DFT results

- Si3N4, recoiling N atom, β-Si3N4, PKA off the threefold axes and bonded to 3 Si, 182-atom supercell, 0 K, recoil direction [-0.28 -0.4 0.68 1], 27° from the direction to a bonded neighbor, impact parameter 0.5 Å with the N atom 2.8 Å ahead, single trajectory, PKA energy 27.1 eV: PBEsol on r2SCAN geometries (remark: not checked against measurements) highest potential energy of any trajectory frame, referenced to the ideal crystal 18.57 eV
- isolated neutral Sr–Mo atom pair, lowest-energy electronic solution found, vs. two non-interacting atoms: scalar-relativistic r2SCAN (remark: not checked against measurements) pair interaction energy at an interatomic distance of 0.8 Å 492.5 eV, pair interaction energy at an interatomic distance of 0.9 Å 311.8 eV, pair interaction energy at an interatomic distance of 1 Å 198.8 eV, pair interaction energy at an interatomic distance of 1.1 Å 127.1 eV, pair interaction energy at an interatomic distance of 1.2 Å 82.31 eV, pair interaction energy at an interatomic distance of 1.3 Å 53.83 eV